Nb3W5 (Im-3m), (110) surface by RPBE => CO adsorption energy (RPBE) -1.869 eV
rhombohedral Sc3AsTe2 (No. 166), (01-12) surface by RPBE => CO adsorption energy (RPBE) -0.68 eV
rhombohedral indium triphosphide (No. 166), (0001) surface by RPBE => CO adsorption energy (RPBE) -0.09 eV, COOH adsorption energy (RPBE) -0.15 eV, ΔE_CO* − ΔE_COOH* calculated with RPBE 0.06 eV
orthorhombic TbPd2Ge (No. 62) by RPBE (remark: −1.25 eV on another face) => CO adsorption energy (RPBE) -0.83 eV
hexagonal ScMoSi (No. 189), (11-20) surface, slab: large by RPBE => CO adsorption energy (RPBE) -2.738 eV
tetragonal SrCu4P3 (No. 123), (102) surface by RPBE => CO adsorption energy (RPBE) -0.48 eV
tetragonal ZrMoN (No. 129), (001) surface by RPBE => CO adsorption energy (RPBE) -0.52 eV
Pt3Si4 (C2/m) by RPBE (remark: −0.55 eV and −0.55 eV on other faces) => CO adsorption energy (RPBE) -1.00 eV
ScNi4Zn (F-43m), (111) surface by RPBE => CO adsorption energy (RPBE) -1.89 eV, COOH adsorption energy (RPBE) -1.19 eV, ΔE_CO* − ΔE_COOH* calculated with RPBE -0.70 eV
cubic WRu2Zn (No. 225), (110) surface by RPBE => CO adsorption energy (RPBE) -1.84 eV
CaPd2P2 (I4/mmm), (103) surface, slab: large by RPBE => CO adsorption energy (RPBE) -0.496 eV
Zr2N (P42/mnm), (111) surface by RPBE => CO adsorption energy (RPBE) -3.05 eV
cubic Ir2BeAl (No. 225), (110) surface by RPBE => CO adsorption energy (RPBE) -2.072 eV
monoclinic RuGe2 (No. 12), (20-1) surface by RPBE => CO adsorption energy (RPBE) -0.45 eV, COOH adsorption energy (RPBE) -0.29 eV, ΔE_CO* − ΔE_COOH* calculated with RPBE -0.16 eV
Ac3Cu (Cmcm), (010) surface by RPBE => CO adsorption energy (RPBE) -1.65 eV
orthorhombic HfCoAl2 (No. 63), (010) surface by RPBE => CO adsorption energy (RPBE) -1.72 eV
cubic Pd2AuBi (No. 225), (110) surface by RPBE => CO adsorption energy (RPBE) -0.77 eV, COOH adsorption energy (RPBE) 0.01 eV, ΔE_CO* − ΔE_COOH* calculated with RPBE -0.78 eV
hexagonal DyPtAs (No. 194), (10-14) surface by RPBE => CO adsorption energy (RPBE) -1.39 eV
orthorhombic BaIrO2 (No. 63), (110) surface by RPBE => CO adsorption energy (RPBE) -0.77 eV
tetragonal TaMo4Si3 (No. 140) by RPBE => CO adsorption energy (RPBE) -2.089 eV
monoclinic Hf6N5 (No. 12), (131) surface by RPBE => CO adsorption energy (RPBE) -2.91 eV
hexagonal ScMn6Ge6 (No. 191), (0001) surface by RPBE => CO adsorption energy (RPBE) -1.27 eV, COOH adsorption energy (RPBE) -0.31 eV, ΔE_CO* − ΔE_COOH* calculated with RPBE -0.97 eV
tetragonal YB2C2 (No. 127), (001) surface by RPBE => CO adsorption energy (RPBE) -2.00 eV